First-principles data

r²SCAN predicts that an O atom (bonded to 1 In, 2 Ga and 1 Zn; 3.29 Å from the defect) at an O vacancy (charge 0; the missing O was bonded to 2 In, 1 Ga and 1 Zn; nearest metals Zn at 1.5 Å, Ga at 1.6 Å, In at 2.3 Å, In at 2.6 Å and Zn at 3.8 Å) in a-InGaZnO4 at a low density of 5.53 g/cm³ (remark: such values missed their lab check; a learned potential made the glass; the sign means little, as η is near 1) has a quadrupole coupling C_Q of ¹⁷O of -2.76 MHz and a field-gradient asymmetry η of 0.96.